We ran transition-state theory on RPBE with r2SCAN+rVV10's prefactor on a single Ru adatom on Ga-substituted Cu(111) (Ga in 1/4 of the top layer) (remark: not checked against measurements; the added element's arrangement is assumed) and found that its single-path hopping rate in the most favorable direction at 25 °C is 3.2e+10 s⁻¹ and its single-path hopping rate in the most favorable direction at 100 °C is 7.4e+10 s⁻¹.